Computed values

rev-vdW-DF2 run on (101)-oriented alpha-cristobalite SiO₂ with 4.9 Q3 Si-OH surface sites per nm², band of the O-H stretch of OH bonded to Al (one mode per cell) at the reacting site after the step Al-O-H* + HfCl4 → Al-O-HfCl3* + HCl (earlier: AlMe3 monomer binds at O-H and loses Me as CH4, then H2O replaces the grafted group's Me with OH, releasing CH4 (twice)), 1.6 nm² cell (remark: the product may have lower forms) finished: mean length of the stretching bonds = 0.967 Å